DFT results

A chromium-for-zirconium substitution in ordered Hf0.5Zr0.5O2 (#65) was studied in HSE06, where its 300 K emission peak width (FWHM) for capture of a CBM electron by the 0 charge state equals 0.72 eV.
A sulfur-for-oxygen substitution in coesite (SiO2) (8f site at (0.21, 0.46, 0.98)) was studied in r2SCAN with HSE06 band edges, where its 300 K emission peak width (FWHM) for capture of a CBM electron by the +1 charge state equals 0.78 eV.
Within r2SCAN+rVV10 with HSE06 band edges, a niobium-for-thorium substitution in ThNBr (#129) is found to have a full width at half maximum of the emission band at 300 K for hole capture at charge 0 of 0.43 eV.
A praseodymium-for-tin substitution in chalcopyrite BeSnP2 was studied in r2SCAN with HSE06 band edges (remark: further charges may be stable), where its 300 K emission peak width (FWHM) for capture of a CBM electron by the 0 charge state equals 0.31 eV.
Within r2SCAN with HSE06 band edges, Co on Al's site in Al2O3 (Pna21) (site 4a at 0.18 0.66 0.01) is found to have a 300 K emission peak width (FWHM) for capture of a CBM electron by the +1 charge state of 0.70 eV.
A zirconium-for-scandium substitution in KScO2 (#166) was studied in r2SCAN with HSE06 band edges (remark: further charges may be stable), where its full width at half maximum of the emission band at 300 K for hole capture at charge 0 equals 0.63 eV.
Within r2SCAN with HSE06 band edges, N on O's site in GeAs2O4 (P21/c) (site 4e at 0.17 0.23 0.81) is found to have a 300 K emission peak width (FWHM) for capture of a CBM electron by the 0 charge state of 0.63 eV.
Within r2SCAN+rVV10 with HSE06 band edges, a vacancy on the tellurium sublattice in Ag2MgSiTe4 (#121) (remark: further charges may be stable) is found to have a 300 K emission peak width (FWHM) for capture of a CBM electron by the +1 charge state of 0.39 eV.